yttrium indium aluminum nitride (Y2InAlN4) (space group Pm), neutral Y vacancy (site 1 of 2), 32-atom supercell; HSE06; calculated gap between filled and empty levels 0.802 eV; net spin moment of the cell 3 μB; largest spin moment on one atom 0.630 μB
iron trigallide (space group P42/mnm); N12-SX; calculated widest gap near the Fermi level 0.940 eV; calculated gap between filled and empty levels 0.940 eV
V2Ni3 intermetallic (space group Cmcm), (100) slab, film 12.6 angstroms in thickness; MACE-MPA-0 (machine-learned potential); surface energy 2.3 J/m²
VPt4Pd2 (space group C2/m), neutral V-on-Pt antisite (next to 3 Pd, 8 Pt and 1 V), 28-atom cell; r2SCAN; density of states within about 0.4 eV of the Fermi level 0.919 states/eV per atom
Co2Ag5Al intermetallic (space group P4mm); MACE-MPA-0 (machine-learned potential); formation energy 0.1 eV per atom
indium gallium antimonide (In6GaSb7) (space group C2/m), Zn replacing In (site 1 of 3), 1/18 substitution; PBEsol; substitution energy 0.3 eV
Sr2Pt2GaAl intermetallic (space group Ibam), (110) slab, film 11.4 angstroms in thickness; r2SCAN; mean distance to the nearest neighbour 2.710 Å; distance between the film's outermost nuclei 9.833 Å; shortest distance between two atoms 2.435 Å
Ta2Nb2Se3S3 (space group Pm); WC (remark: doubtful: it includes the strain energy of another functional's geometry); energy of mixing from Nb4Se3S3 and Ta4Se3S3 in the Pm structure -3.982 meV/atom
Ni3CN (space group Cmcm); PBEsol+DMFT; largest lasting moment of a d shell in the paramagnet 0.061 μB; largest instantaneous moment of a d shell 1.141 μB; mass enhancement of the quasiparticles 1.263
Cu2Sb-type manganese aluminum germanide, Sn replacing Ge, x_Sn = 12.5%; PBEsol+DMFT; largest lasting moment of a d shell in the paramagnet 1.953 μB; largest instantaneous moment of a d shell 2.574 μB
BaHgSe2 (space group Pmc21), Cl substituting for Se (site 4 of 4), 1 in 16; HSE06 (remark: doubtful); net spin moment of the cell 0.000 μB; largest spin moment on one atom 0.000 μB
lead cadmium tin telluride (Pb4Cd2SnTe7) (space group Cm), Ga replacing Pb (site 2 of 4), 1/12 substitution; r2SCAN; substitution energy 0.9 eV
barium aluminum oxide (BaAl4O7) (space group P63/m); r2SCAN; volume 12 Å³ per atom
MoAu5 intermetallic (space group Amm2); HSE06; net magnetic moment 0.3 μB per atom
strontium manganese chromium oxide (SrMnCr2O8) (space group P-3), Mo replacing Cr, 1/6 substitution; HSE06 (remark: not the ground state); calculated widest gap near the Fermi level 2.372 eV; calculated gap between filled and empty levels 2.372 eV; net spin moment of the cell 15 μB; largest spin moment on one atom 4.230 μB
Ti2PtAgAl2 intermetallic (space group P-6m2); r2SCAN; formation energy -0.6 eV per atom
Ta4VCrC4 (space group R-3m), neutral H interstitial, 40-atom cell, from the pure elements; r²SCAN+rVV10; formation energy -0.1 eV
Hg2ZnTe3 (space group I-4m2), (100) surface, 9.0 Å film; HSE06; electron affinity 3.9 eV
manganese germanide (Mn3Ge) (space group Pm-3n); HSEsol; net magnetic moment 3.0 μB per atom [observed: Mn3Ge (D0_22, I4/mmm): saturation moment per atom = 0.23 μB (298 K, composition Mn3.4Ge)]
Cs4RhO4 (space group I4/m), (100) surface, 8.6 Å film; PBEsol (remark: not the ground state); largest spin moment on one atom 1.329 μB
magnesium sesquicarbide (space group C2/m), Si replacing C (5-fold site), 1/36 substitution; PET-OMAD-S+D3(BJ) (machine-learned potential); substitution energy 2.2 eV
Cd3Hg2STe4 (space group R3m), (11-20) slab, film 6.8 angstroms in thickness; HSE06; surface energy 0.2 J/m²
W2AgCuAl8 intermetallic (space group P312), Ta replacing W (next to 9 Al and 3 Cu), 1/6 substitution; r²SCAN-L; density of states within about 0.4 eV of the Fermi level 0.516 states/eV per atom
Lu2Ni2In (space group P4/mbm); PBEsol+DMFT; largest lasting moment of a d shell in the paramagnet 0.053 μB; largest instantaneous moment of a d shell 0.991 μB; mass enhancement of the quasiparticles 1.128